| Formula | Symmetry | Case | Method | Remark | Result | experimental value |
|---|---|---|---|---|---|---|
| MoReS4 | Pmma, No. 51 | freestanding sheet, 1 ML | r2SCAN | - | work function 4.64 eV | - |
| C40 NbSi2 | P6222 | - | PBE | - | ΔEf -0.56 eV atom⁻¹ | formation enthalpy -32.1 kcal/mol (298 K) |
| stishovite (silicon(IV) oxide) | P42/mnm, No. 136 | (100) slab, film 10.5 angstroms in thickness | PBEsol | - | electron affinity (EA) 3.89 eV | SiO2 (amorphous): electron affinity 0.9 eV (300 K, approximate) |
| PtS3Se3Sn2 | - | freestanding sheet | HSE06@PBE | doubtful | electron affinity (EA) 4.39 eV | - |
| In2Ga2As3Sb | R3m | - | PBE | doubtful | density of states within about 0.4 eV of the Fermi energy 0.046 states/eV per atom | - |
| SrGeTeS6 | P312 | (11-20) surface, 6.3 Å film | PBEsol | doubtful: the cells may differ in a second way, such as a distortion that only some of them made, so their differences needn't come from the stated change | electron affinity (EA) 4.62 eV | - |
| GeSi | Pmma, No. 51 | neutral point defect Si_{Ge}, 32-atom simulation cell, Ge-rich chemical potentials | PBEsol | - | ΔEf -0.04 eV | - |
| BiSb2ScTe6 | Cm, No. 8 | - | rVV10 | - | mean interlayer d-spacing 10.28 Å | - |